[r2SCAN, from the optical spectrum] cubic Li₈Cu₃AlSi₄ (P4̄3m, cubic): intraband plasma frequency = 4.98 eV
[r2SCAN meta-GGA] tetragonal YMn₂Si₂ (I4/mmm, tetragonal): theoretical band gap = 0.00 eV
[r2SCAN+rVV10] RhPtSb (Pnma): density ρ = 13.68 g/cm^3, energy above the convex hull of competing phases = 55 meV/atom, E_coh per atom = 5.18 eV atom⁻¹, density of states at the Fermi level = 0.27 per eV per atom
[r2SCAN+rVV10] Tm3Ag3Sb4 (I-43d): density ρ = 9.35 g/cm^3, energy above the convex hull of competing phases = 129 meV/atom
[Boltzmann equation in the hybrid HSE06] rhombohedral InGa₅N₆ (R3, rhombohedral): off-diagonal share of the lattice thermal conductivity at 300 K in an HSE06 BTE calculation = 0.13 %, ratio of maximum to minimum directional lattice thermal conductivity at 300 K from the Boltzmann transport equation with HSE06 = 1.06, phonon thermal conductivity κ_ph in the direction where it is lowest, from the Boltzmann equation with HSE06 at 300 K = 84.09 W/m-K, mean relative phonon linewidth at 300 K (BTE, HSE06) = 0.24 %, orientation-averaged phonon thermal conductivity at 300 K calculated with the HSE06 hybrid functional = 87.4 W/m-K
[HSE06 hybrid DFT] triclinic K₃Na₂LiAsP₁₇ (P1, triclinic): volume = 26.4 Å^3/atom
[r2SCAN+D4] rhombohedral PtSe₂ (R3̄m, rhombohedral): density ρ = 8.56 g/cm^3, energy above the convex hull of competing phases = 7 meV/atom [measured: PtSe2 (P-3m1): density 9.53 g/cm³]
[r2SCAN meta-GGA] orthorhombic SrSb₂Te₁₀ (C222₁, orthorhombic): volume = 37.6 Å^3/atom